- monoclinic Co₃TeO₈ in C2/m: r2SCAN+U+rVV10 bulk/shear modulus ratio 1.48, longitudinal elastic wave velocity (v_l) 5.31 km/s, transverse sound velocity 3.16 km/s, average sound velocity 3.50 km/s, T_D 475 K, minimum lattice thermal conductivity 1.3 W m⁻¹ K⁻¹
- tetragonal WFe₁₄Al in P4/mmm: DFT-r2SCAN bulk/shear modulus ratio 2.94
- orthorhombic NbNiRuRh in Pmmm: DFT-r2SCAN (remark: metallic, and in good metals electrons carry most of the heat) bulk/shear modulus ratio 1.99, longitudinal elastic wave velocity (v_l) 6.35 km/s, transverse sound velocity 3.48 km/s, average sound velocity 3.88 km/s, T_D 483 K, minimum lattice thermal conductivity 1.3 W m⁻¹ K⁻¹
- triclinic Ni(CO₃)(O₂) in P1: r2SCAN+U+rVV10 bulk/shear modulus ratio 1.75, longitudinal elastic wave velocity (v_l) 4.53 km/s, transverse sound velocity 2.58 km/s, average sound velocity 2.87 km/s, T_D 381 K, minimum lattice thermal conductivity 1.1 W m⁻¹ K⁻¹
- La2Pt3InGe4 in P-4m2: DFT-r2SCAN bulk/shear modulus ratio 3.76, transverse sound velocity 1.73 km/s
- orthorhombic CaCoO(AsO₄) in P2₁2₁2₁: r2SCAN+U bulk/shear modulus ratio 1.63, longitudinal elastic wave velocity (v_l) 5.92 km/s, transverse sound velocity 3.44 km/s, average sound velocity 3.82 km/s, T_D 493 K, minimum lattice thermal conductivity 1.3 W m⁻¹ K⁻¹
- MnZn15 in P-6m2: DFT-r2SCAN bulk/shear modulus ratio 2.21
- rhombohedral ScCr₂HfS₆ in R3: DFT-r2SCAN bulk/shear modulus ratio 4.90, transverse sound velocity 2.04 km/s, average sound velocity 2.31 km/s, T_D 255 K, minimum lattice thermal conductivity 0.70 W m⁻¹ K⁻¹